Calculated properties

HSE06 (relaxed in HSE06) + transition-state theory with r2SCAN prefactors run on one H sitting in an O vacancy of amorphous In-La oxide having In:La = 5:1, averaged across sites (remark: a learned potential made the glass; not checked against measurements; in r2SCAN it would probably ionise first at some sites) finished: log10 of the lowest-barrier hop's rate per second (charge +1, from H on metal to a hydroxyl, at 100 °C) = -2.8, log10 of the lowest-barrier hop's rate per second (charge +1, from H on metal to a hydroxyl, at 250 °C) = 1.6, log10 of the lowest-barrier hop's rate per second (charge +1, from H on metal to a hydroxyl, at 400 °C) = 4.2
r2SCAN+rVV10 run on HfO2 (polar orthorhombic Pca2₁) doped with Sc on 12.5% of the cation sublattice and charge-balanced by vacancies on 3.12% of O sites, (001) thin film under 0% biaxial strain, one quasirandom Hf28Sc4O62 supercell finished: effective coordination number of Sc = 6.1, mean bond length of Sc = 2.126 Å, effective coordination number of Hf = 6.6, mean bond length of Hf = 2.125 Å, effective coordination number of O = 3.4, mean bond length of O = 2.125 Å
HISS run on extra Si atom at an interstitial site near the SiO2/Si3N4 interface, 1.8 Å into the amorphous SiO2 from interface 1, bonded to 1 N + 2 O + 1 Si at charge +2, bonded to 2 O + 2 Si at charge 0, Fermi level at the VBM of amorphous Si3N4, against Si (remark: one site in one model; includes a wider rearrangement of the stack; the defect moves or rebonds away from this site; not checked against measurements) finished: formation energy (charge 0) = 2.03 eV
DD-RSH-CAM run on cubic scandium(III) oxide (#206), rhodium substituting for scandium (Rh_Sc), lattice site of multiplicity 8 and Wyckoff letter a, bonded to 6 O, bond lengths averaging 2.12 Å finished: distance from the Rh atom to its nearest neighbour, O (charge -4) = 2.04 Å, displacement of the Rh atom from the lattice site (charge -4) = 1.22 Å
PBEsol with a finer k-mesh on r2SCAN+rVV10 geometries run on a shorted capacitor of polar (Pca21) Hf0.5Zr0.5O2 (001) between Ti-ended TiN(111) electrodes, 8 cation planes thick, ordered alloy, rock-salt TiN strained to fit the film, abrupt single-domain model, polarization counted from cubic fluorite, polarized from bottom to top, with one added H atom between cation planes 3 and 4 from the bottom, one per 79 Å², neutral cell (remark: not checked against measurements; the film became distorted at an interface) finished: formation energy of the added H (relative to H2 at 0 K, uncorrected) = 1.73 eV
HSE06 on r2SCAN geometries run on amorphous In-Zn-O with In:Zn = 1:5, In atom (bonded to 5 O at 2.10 to 2.19 Å), sample 4, generated by quenching, no defect introduced (remark: such values missed their lab check, which had only other elements; a learned potential made the glass) finished: quadrupole coupling C_Q of ¹¹⁵In = 133 MHz
HSE06 run on monoclinic zirconium oxide (#14), iridium substituting for zirconium (Ir_Zr), charge 0, spin 1/2, about C1 symmetry, nucleus: Zr with 7 O at 2.05 to 2.26 Å, 3.2 Å from the atom with the most spin (remark: not checked against measurements) finished: quadrupole coupling eQVzz/h of ⁹¹Zr = -19.7 MHz, field-gradient asymmetry η = 0.59
rev-vdW-DF2 run on RuCl3–Cl bond-breaking step RuCl4* → RuCl3* + Cl* on Al-terminated RuAl(100) with 2.8 CH3CH(CH2)CH3 nm⁻² preadsorbed, slab cell with a surface area of 1.07 nm² finished: Ru-Cl distance in the transition state (breaking bond) = 3.04 Å, magnitude of the transition state's imaginary frequency (rigid slab) = 111 cm-1, net Bader charge on the adsorbate in the transition state = -2.96 e, zero-point correction to the forward barrier = -0.02 eV
HSE06 run on ordered Mg0.25Zn0.75Se (#215), scandium substituting for magnesium (Sc_Mg), ordered phase of the alloy finished: distance from the Sc atom to its nearest neighbour, Se (charge +1) = 2.57 Å, displacement of the Sc atom from the lattice site (charge +1) = 0.01 Å
r2SCAN run on amorphous In-Ga oxide (In:Ga = 1:5), O atom (bonded to 4 In at 2.08 to 2.55 Å), defect-free, quenched sample 3 (remark: such values missed their lab check; a learned potential made the glass; the sign means little, as η is near 1) finished: quadrupole coupling C_Q of ¹⁷O = -3.96 MHz, field-gradient asymmetry η = 0.93
PBEsol on r2SCAN geometries run on added Nb atom in a-SiCN:H (H content 39 at.%), q = +3 e, Fermi level in mid-gap, arithmetic mean over the global-minimum sites of the cells (remark: not checked against measurements; the glass is a bond-switching model; the glass settled further in some cells) finished: solution energy (against bulk Nb) = 6.34 eV, solution energy (against a free Nb atom) = -1.37 eV
r2SCAN ΔSCF on r2SCAN+rVV10 geometries run on bare Pt(111) surface, C atom (bonded to 2 O and C) of intact adsorbed acetic acid, adsorption density 0.94 nm⁻² finished: core-level C 1s binding energy (from the Fermi level, calibrated to one measured line) = 287.77 eV